DFT results

r²SCAN+rVV10 run on (H3O)(HF)3F (P-1, #2) finished: mean phonon frequency (O) = 479 cm-1, mean phonon frequency (H) = 1578 cm-1, mean phonon frequency (F) = 248 cm-1
r²SCAN+rVV10 run on RbLaSeS (R3m, #160), 300 K finished: lattice thermal conductivity within one 100 nm grain (a) = 2.8 W/(m K), lattice thermal conductivity within one 100 nm grain (b) = 2.8 W/(m K), lattice thermal conductivity within one 100 nm grain (c) = 1.3 W/(m K)